## monoclinic Nb5Zr (C2/m, no. 12)
PBEsol results
remark: without LO-TO splitting
highest phonon wavenumber at q = 0 (without LO–TO splitting): 207 1/cm